DFT results

LiTaMoO6 [P21/c], gap: G0W0, wavelength: 285, thickness: 500
functional: r2SCAN
calculated EP at the smallest direct gap: 0.33 eV